Computed values

RPBE//r2SCAN+rVV10 gives the etch step (*Si)SiF3 + F2(g) → *SiF + SiF4(g) (F2 breaking the last Si-Si back bond; once the site has reacted with 2 F2) on Si(111) terminated with one F per outermost Si atom (simulation cell with a 1.15 nm² cross-section parallel to the surface) (remark: not checked against measurements; a better way to the gas may need less; an adsorbed atom starts beneath the surface; other bonds change too; the product probably lies well above its usual form) a desorption energy of the gaseous product of -0.28 eV.
r2SCAN+rVV10 predicts that MeOH adsorbed on bare bixbyite Y2O3(111) (coverage 0.52 per nm², intact) (remark: at best metastable, as a reacted form is lower in r2SCAN+rVV10) has a shortest bond from adsorbate O to surface Y of 2.43 Å, a shortest bond from adsorbate H to surface Y of 2.39 Å, a shortest hydrogen bond (O-H···O, from the adsorbate's H to the acceptor) of 1.59 Å, a largest change in O-H bond length on adsorption of 0.061 Å, a largest change in C-O bond length on adsorption of 0.011 Å and a largest change in C-H bond length on adsorption of -0.006 Å.
HSE06 gives a Si vacancy near the interface of SiO2 on Si(001) under 1.5% biaxial compression (7.7 Å into the Si from interface 1, at a site bonded to 4 Si) (remark: one site in one model; one charge is only metastable; this method missed its lab check) a transition level above valence band of amorphous SiO2 (+1/0) of 3.49 eV and a transition level below conduction band of amorphous SiO2 (+1/0) of 3.99 eV.
transition-state theory on RPBE//r2SCAN+rVV10 gives the reaction Cl* + H* → HCl(g) (recombinative desorption) at neighbouring atoms of two dimers in one row (Si-Cl and C-H) on otherwise H-covered Si(001)-2×1 (2.36 nm² cell) (remark: r2SCAN+rVV10 missed its lab check on barriers; a higher saddle may lie on the way; a lower path may exist; other bonds change too; the products lie above the transition state; the saddle may be that of another motion; the surface rearranged as it relaxed) a log10 of the rate constant of crossing the barrier in s⁻¹ (400 °C) of -8.8, a log10 of the rate constant of crossing the barrier in s⁻¹ (600 °C) of -3.2, a log10 of the rate constant of crossing the barrier in s⁻¹ (800 °C) of 0.2 and a log10 of the rate constant of crossing the barrier in s⁻¹ (1000 °C) of 2.6.
r2SCAN+rVV10 gives a 5-atom Pt cluster on bare GaN(10-10) (lowest heaped or upright form) a shortest Pt-Pt distance within the cluster of 2.48 Å, a shortest distance to a surface N atom of 1.97 Å, a net Bader charge on the cluster of -0.42 e, a net Hirshfeld spin moment on the cluster of 0.0 μB and an adhesion energy against the free cluster frozen in this shape (positive if bound) of 11.57 eV.
r2SCAN+rVV10 predicts that an O vacancy near the interface of monoclinic HfO$_{2}$(001) on amorphous SiO$_{2}$ (2.5 Å into the monoclinic HfO2 from interface 1, total charge 0, reaction: among the atoms of the O vacancy + H2, a step that breaks Hf-H and forms Hf-H and Hf-H) (remark: one path at one site in one model; the path dips below its end; the products have a lower arrangement; not checked against measurements) has an energy of the final state relative to the neutral site alone and H2 in the gas of -0.86 eV.
PBE0-D3(BJ)/SMD//B3LYP-D4 predicts that the aqueous cleavage of the Ge-Ge bond of GeH(SiH3)2-GeH3 (a cluster model of SiGe) by OH⁻ (3 further explicit waters, etchant at 1 mol/L, direct path with no adduct) (remark: this method missed its lab check; the change with temperature is unreliable; ωB97M-V's barriers for Ge and SiGe are far above those from measured etch rates) has a log10 of the Eyring rate per bond in s⁻¹ (80 °C, 1 mol/L of etchant) of -5.5.
r2SCAN-D4//ωB97X-D3(BJ) gives electron-impact dissociative attachment of MnOBr$_{2}$ gas forming MnOBr and Br⁻ (remark: not checked against measurements) a thermochemical threshold energy at 0 K of -0.33 eV.
rev-vdW-DF2 gives SiCl$_{2}$N(CH$_{3}$)$_{2}$ adsorbed on Si-terminated PtSi(011) (axes b < a < c) a shortest bond from adsorbate N to surface Si of 1.94 Å, a shortest bond from adsorbate Si to surface Si of 2.33 Å, a longest C-N bond length within the adsorbate of 1.51 Å, a N-Si bond length within the adsorbate of 1.94 Å and a longest Si-Cl bond length within the adsorbate of 2.08 Å.
LAK ΔSCF on r2SCAN geometries predicts that an In atom (neighbours O at 2.06, 2.07, 2.10, 2.10 and 2.42 Å; nearest metal Ga at 3.02 Å; 3.28 Å from the defect) at interstitial H (charge +1; as a hydroxyl; nearest metals In at 2.7 Å, In at 2.7 Å, In at 2.7 Å, Ga at 3.0 Å and In at 3.3 Å) in amorphous In-Ga oxide (In:Ga = 1:1) (remark: not checked against measurements; a learned potential made the glass; without the cell's charged background, about 0.2 eV higher per unit of positive charge) has a core-level In 3d binding-energy shift (relative to its element's mean in the defect-free film) of 0.23 eV.
DD-PBE0 predicts that oxygen vacancy in amorphous In–Ga–Zn–O (In:Ga:Zn = 2:1:2) (per-site values, averaged) (remark: a learned potential made the glass; may be too deep; leaves out levels buried in the valence band, so may be too shallow; some of its traps are shallow in r2SCAN, and may ionise in a larger cell) has a filled Kohn-Sham defect level relative to the conduction band minimum (charge 0) of -1.94 eV.
CCSD(T)//ωB97X-D3(BJ) predicts that the gas-phase dissociative electron attachment e⁻ + AlMe → Al⁻ + CH3 (remark: not checked against measurements) has a thermochemical threshold energy at 0 K of 2.61 eV.
TASK predicts that interstitial H near the interface of HfO2 on Si(001) (0.3 Å into the Si from interface 1, the upper (001) face of Si against HfO2, bonded to 1 O at charge +1, bonded to 2 Hf at charge -1) (remark: one site in one model; a lower state of another sort isn't counted; its depth differs with its charge; the same calculation in HSE06 missed its lab check) has an effective correlation energy U (charge 0) of -3.31 eV.
r2SCAN+rVV10 gives the ligand transfer F* + SiHCl(CH3)2 → Cl* + SiHF(CH3)2, which hands Cl to a top Hf atom (originally bonded to 6 F) on HfF4(100) (1.52 nm² cell) a Bader charge of the reacting Hf atom at the transition state of 2.89 e, a Bader charge of the reacting F atom at the transition state of -0.79 e, a Bader charge of the reacting Si atom at the transition state of 2.87 e and a Bader charge of the reacting Cl atom at the transition state of -0.64 e.
ωB97M-V//ωB97X-D3(BJ) predicts that the gas-phase reaction CH3C(O)OH + Si(NH2)4 → NH3 + Si(NH2)3(OC(O)(CH3)) (second reactant: a molecular model of an amino group; surface modeled: silicon nitride) (remark: not checked against measurements) has a reaction enthalpy at 298 K of -46.1 kJ/mol, a Gibbs energy of reaction at 100 °C and 1 bar of -42.2 kJ/mol, a Gibbs energy of reaction at 200 °C and 1 bar of -40.5 kJ/mol, a Gibbs energy of reaction at 300 °C and 1 bar of -38.6 kJ/mol and a Gibbs energy of reaction at 400 °C and 1 bar of -36.6 kJ/mol.
HSE06 (partly with r2SCAN force constants) + T-matrix and Boltzmann transport gives Mg at the Ge position in zincblende Ge$_{0.5}$Si$_{0.5}$ (ordered supercell, q = 0, 2 unpaired spins, defect density 1e20 cm⁻³) (remark: the same calculation in r2SCAN missed its lab check; leaves out scattering by the defect's spin or reorientation; the change in the bonds probably reaches beyond the atoms calculated; rough, as its electronic state depends on the k-points; the real, disordered material conducts heat much less well) a mean phonon-defect scattering rate from the force-constant change alone (0.5 THz) of 0.053 ns⁻¹, a mean phonon-defect scattering rate from the force-constant change alone (1 THz) of 0.98 ns⁻¹, a mean phonon-defect scattering rate from the force-constant change alone (1.5 THz) of 7.5 ns⁻¹, a mean phonon-defect scattering rate from the force-constant change alone (2 THz) of 170 ns⁻¹, a mean phonon-defect scattering rate from the force-constant change alone (3 THz) of 110 ns⁻¹ and a mean phonon-defect scattering rate from the force-constant change alone (4 THz) of 85 ns⁻¹.